DFT results

two-atom system of uncharged Ga and Ge in free space, lowest-energy electronic solution found, head-on encounter, energy as E_CM by scalar-relativistic PBE0 (remark: not checked against measurements) -> distance of closest approach r_0 at E = 1000 eV 0.575 Å, distance of closest approach r_0 at E = 3000 eV 0.4002 Å
two-atom system of uncharged Se and Lu in free space, lowest-energy electronic solution found, head-on encounter, energy as E_CM by scalar-relativistic LDA (remark: not checked against measurements) -> distance of closest approach r_0 at E = 1000 eV 0.668 Å, distance of closest approach r_0 at E = 3000 eV 0.4918 Å
two-atom system of uncharged Al and Zr in free space, lowest-energy electronic solution found, head-on encounter, energy as E_CM by scalar-relativistic PBE0 (remark: not checked against measurements) -> distance of closest approach r_0 at E = 1000 eV 0.508 Å, distance of closest approach r_0 at E = 3000 eV 0.3342 Å
two-atom system of uncharged Ba and Ir in free space, lowest-energy electronic solution found, head-on encounter, energy as E_CM by scalar-relativistic MP2 (remark: not checked against measurements; lacks spin-orbit coupling, which matters here; far from CCSD(T), as second order isn't enough) -> distance of closest approach r_0 at E = 1 eV 1.815 Å, distance of closest approach r_0 at E = 3 eV 1.765 Å, distance of closest approach r_0 at E = 10 eV 1.653 Å
two-atom system of uncharged Mg and Se in free space, lowest-energy electronic solution found, head-on encounter, energy as E_CM by scalar-relativistic Hartree-Fock (remark: not checked against measurements) -> distance of closest approach r_0 at E = 1000 eV 0.4684 Å, distance of closest approach r_0 at E = 3000 eV 0.309 Å
two-atom system of uncharged Na and Zn in free space, lowest-energy electronic solution found, head-on encounter, energy as E_CM by scalar-relativistic PBE0 (remark: not checked against measurements) -> distance of closest approach r_0 at E = 1 eV 2.171 Å, distance of closest approach r_0 at E = 3 eV 1.829 Å, distance of closest approach r_0 at E = 10 eV 1.430 Å, distance of closest approach r_0 at E = 30 eV 1.132 Å, distance of closest approach r_0 at E = 100 eV 0.873 Å, distance of closest approach r_0 at E = 300 eV 0.646 Å
an isolated pair of neutral Rh and Cd atoms, lowest electronic state found, head-on collision, by centre-of-mass energy by scalar-relativistic PBE0 (remark: not checked against measurements) -> distance of closest approach r_0 at E = 1 eV 2.078 Å, distance of closest approach r_0 at E = 3 eV 1.942 Å, distance of closest approach r_0 at E = 10 eV 1.722 Å, distance of closest approach r_0 at E = 30 eV 1.479 Å, distance of closest approach r_0 at E = 100 eV 1.196 Å, distance of closest approach r_0 at E = 300 eV 0.940 Å
two-atom system of uncharged Ti and Hf in free space, lowest-energy electronic solution found, head-on encounter, energy as E_CM by scalar-relativistic Hartree-Fock (remark: not checked against measurements; lacks spin-orbit coupling, which matters here) -> distance of closest approach r_0 at E = 10 eV 1.630 Å, distance of closest approach r_0 at E = 30 eV 1.355 Å, distance of closest approach r_0 at E = 100 eV 1.072 Å
two-atom system of uncharged B and Ne in free space, lowest-energy electronic solution found, head-on encounter, energy as E_CM by scalar-relativistic PBE0 (remark: not checked against measurements) -> distance of closest approach r_0 at E = 1 eV 1.715 Å, distance of closest approach r_0 at E = 3 eV 1.328 Å, distance of closest approach r_0 at E = 10 eV 1.003 Å, distance of closest approach r_0 at E = 30 eV 0.786 Å, distance of closest approach r_0 at E = 100 eV 0.577 Å, distance of closest approach r_0 at E = 300 eV 0.4003 Å
two-atom system of uncharged Li and Au in free space, lowest-energy electronic solution found, head-on encounter, energy as E_CM by scalar-relativistic LDA (remark: not checked against measurements) -> distance of closest approach r_0 at E = 1 eV 1.478 Å, distance of closest approach r_0 at E = 3 eV 1.393 Å, distance of closest approach r_0 at E = 10 eV 1.217 Å, distance of closest approach r_0 at E = 30 eV 1.002 Å, distance of closest approach r_0 at E = 100 eV 0.753 Å, distance of closest approach r_0 at E = 300 eV 0.544 Å
an isolated pair of neutral V and Os atoms, lowest electronic state found, head-on collision, by centre-of-mass energy by scalar-relativistic MP2 (remark: not checked against measurements; lacks spin-orbit coupling, which matters here; far from CCSD(T), as second order isn't enough) -> distance of closest approach r_0 at E = 1 eV 1.423 Å, distance of closest approach r_0 at E = 3 eV 1.403 Å, distance of closest approach r_0 at E = 10 eV 1.338 Å, distance of closest approach r_0 at E = 30 eV 1.223 Å
two-atom system of uncharged O and Ba in free space, lowest-energy electronic solution found, head-on encounter, energy as E_CM by scalar-relativistic PBE0 (remark: not checked against measurements) -> distance of closest approach r_0 at E = 1000 eV 0.4767 Å, distance of closest approach r_0 at E = 3000 eV 0.3117 Å
two-atom system of uncharged Pd and Ir in free space, lowest-energy electronic solution found, head-on encounter, energy as E_CM by scalar-relativistic r2SCAN (remark: not checked against measurements) -> distance of closest approach r_0 at E = 300 eV 0.966 Å, distance of closest approach r_0 at E = 1000 eV 0.736 Å, distance of closest approach r_0 at E = 3000 eV 0.542 Å
two-atom system of uncharged K and Hg in free space, lowest-energy electronic solution found, head-on encounter, energy as E_CM by scalar-relativistic Hartree-Fock (remark: not checked against measurements) -> distance of closest approach r_0 at E = 1 eV 2.723 Å, distance of closest approach r_0 at E = 3 eV 2.292 Å, distance of closest approach r_0 at E = 10 eV 1.841 Å, distance of closest approach r_0 at E = 30 eV 1.477 Å, distance of closest approach r_0 at E = 100 eV 1.138 Å, distance of closest approach r_0 at E = 300 eV 0.873 Å
two-atom system of uncharged Cl and Co in free space, lowest-energy electronic solution found, head-on encounter, energy as E_CM by scalar-relativistic MP2 (remark: not checked against measurements) -> distance of closest approach r_0 at E = 1 eV 1.535 Å, distance of closest approach r_0 at E = 3 eV 1.471 Å, distance of closest approach r_0 at E = 10 eV 1.327 Å, distance of closest approach r_0 at E = 30 eV 1.127 Å, distance of closest approach r_0 at E = 100 eV 0.880 Å, distance of closest approach r_0 at E = 300 eV 0.686 Å
two-atom system of uncharged Mg and Zn in free space, lowest-energy electronic solution found, head-on encounter, energy as E_CM by scalar-relativistic CCSD(T) (remark: not checked against measurements) -> distance of closest approach r_0 at E = 1000 eV 0.446 Å, distance of closest approach r_0 at E = 3000 eV 0.2946 Å
two-atom system of uncharged P and S in free space, lowest-energy electronic solution found, head-on encounter, energy as E_CM by scalar-relativistic LDA (remark: not checked against measurements) -> distance of closest approach r_0 at E = 1000 eV 0.422 Å, distance of closest approach r_0 at E = 3000 eV 0.2568 Å
two-atom system of uncharged In and Te in free space, lowest-energy electronic solution found, head-on encounter, energy as E_CM by scalar-relativistic MP2 (remark: not checked against measurements) -> distance of closest approach r_0 at E = 1 eV 2.012 Å, distance of closest approach r_0 at E = 3 eV 1.923 Å, distance of closest approach r_0 at E = 10 eV 1.745 Å, distance of closest approach r_0 at E = 30 eV 1.517 Å, distance of closest approach r_0 at E = 100 eV 1.240 Å, distance of closest approach r_0 at E = 300 eV 0.996 Å
two-atom system of uncharged P and Pb in free space, lowest-energy electronic solution found, head-on encounter, energy as E_CM by scalar-relativistic MP2 (remark: not checked against measurements) -> distance of closest approach r_0 at E = 300 eV 0.846 Å, distance of closest approach r_0 at E = 1000 eV 0.604 Å
free pair of neutral beryllium atoms, lowest-energy electronic solution found, head-on encounter, energy as E_CM by scalar-relativistic CCSD(T) (remark: not checked against measurements) -> distance of closest approach r_0 at E = 1000 eV 0.1267 Å, distance of closest approach r_0 at E = 3000 eV 0.0567 Å
two-atom system of uncharged Br and Pb in free space, lowest-energy electronic solution found, head-on encounter, energy as E_CM by scalar-relativistic ωB97M-V (remark: not checked against measurements; lacks spin-orbit coupling, which matters here) -> distance of closest approach r_0 at E = 1 eV 1.986 Å, distance of closest approach r_0 at E = 3 eV 1.906 Å, distance of closest approach r_0 at E = 10 eV 1.735 Å, distance of closest approach r_0 at E = 30 eV 1.506 Å, distance of closest approach r_0 at E = 100 eV 1.216 Å
an isolated pair of neutral Br and Bi atoms, lowest electronic state found, head-on collision, by centre-of-mass energy by scalar-relativistic PBE0 (remark: not checked against measurements) -> distance of closest approach r_0 at E = 300 eV 0.971 Å, distance of closest approach r_0 at E = 1000 eV 0.719 Å, distance of closest approach r_0 at E = 3000 eV 0.522 Å
two-atom system of uncharged Ca and Kr in free space, lowest-energy electronic solution found, head-on encounter, energy as E_CM by scalar-relativistic MP2 (remark: not checked against measurements; less sure, as one determinant describes the pair poorly) -> distance of closest approach r_0 at E = 100 eV 1.091 Å
an isolated pair of neutral K and Sc atoms, lowest electronic state found, head-on collision, by centre-of-mass energy by scalar-relativistic CCSD(T) (remark: not checked against measurements) -> distance of closest approach r_0 at E = 1 eV 2.507 Å, distance of closest approach r_0 at E = 3 eV 2.038 Å, distance of closest approach r_0 at E = 10 eV 1.648 Å, distance of closest approach r_0 at E = 30 eV 1.318 Å, distance of closest approach r_0 at E = 100 eV 0.971 Å, distance of closest approach r_0 at E = 300 eV 0.723 Å